DFT results

## SnI4 (P-43m, cubic)
HSE06+D3 results
density: 3.873 g/cm³
mean distance to the nearest neighbour: 2.672 Å
lattice constant a: 6.452 Å
mean distance from the I site to its first shell of neighbours: 2.672 Å
expt.: SnI4 (cubic, Pa-3): density 4.46 g/cm³

## CaZnSi2N4 (I-4, tetragonal)
SevenNet-0 (machine-learned potential) results
formation energy: -0.99 eV/atom

## Tl2Se (P-3m1), on the lattice of In2Se
DFT (r2SCAN) results
lowest optical phonon at the zone centre (negative if imaginary): 68.27 cm⁻¹

## RuSi2 (I4/mcm, tetragonal), in the unit cell of CoSi2
DFT-LDA results
density of states within about 0.2 eV of the Fermi level: 0.585 states/eV per atom

## inverse Heusler Mn2RuSn (F-43m, cubic), (111) in-plane biaxial strain of -0.5%
SevenNet-l3i5 (machine-learned potential) results
remark: without LO-TO splitting
highest zone-center phonon frequency: 213 cm-1

## MgHf2O5 (Cmcm)
hybrid DFT (HSE06) results
calculated band gap: 6.51 eV

## NbSnSSe3 (P3m1, trigonal)
rVV10 results
remark: doubtful: it relaxed to a cell whose proportions differ from the given one's by over 8%
density of states within about 0.2 eV of the Fermi level: 0.474 states/eV per atom

## Al4PAs3 (Pmm2, orthorhombic)
DFT (PBEsol) results
lowest optical phonon at the zone centre (negative if imaginary): 84.38 cm⁻¹

## Sr2ScTaO6 (P4/mmm, tetragonal)
DFT (r2SCAN) results
volume: 13.3 Å³/atom

## TiIrRhIn (I-4m2, tetragonal)
MACE-MPA-0 (machine-learned potential) results
bulk modulus: 196 GPa

## RbNaAg2Se2 (P-3m1, trigonal)
hybrid DFT (HSE06) results
density: 5.126 g/cm³
mean distance to the nearest neighbour: 2.879 Å
lattice constant a: 4.553 Å
lattice constant c: 8.701 Å
mean distance from the Rb site to its 12 nearest neighbours: 3.668 Å

## Sc2MnAuC (P4/mmm), at 2 GPa
hybrid DFT (HSE06) results
remark: not the ground state
net magnetic moment: 0.66 μB/atom

## In3Al4P4As3 (R3m, rhombohedral), in the unit cell of In3Al4P4Sb3
DFT (PBEsol) results
lowest optical phonon at the zone centre (negative if imaginary): 30.90 cm⁻¹

## 1T-MnSe2
DFT-LDA results
net magnetic moment: 0.92 μB/atom
expt.: MnSe2 (P-3m1): saturation moment per atom 1.3 μB (monolayer, film, approximate, MBE-grown on GaSe-seeded GaAs)

## InGa3P3Sb (R3m, rhombohedral)
GFN1-xTB (tight binding) results
shear modulus (Hill average): 28.00 GPa
Young's modulus (Hill average): 73.81 GPa
elastic constant C11: 106.6 GPa
elastic constant C12: 53.29 GPa
elastic constant C13: 40.17 GPa
elastic constant C33: 128.3 GPa

## Cs2MnCl4Br2 (I4/mmm, tetragonal)
RS-DDH results
largest spin moment on one atom: 3.361 μB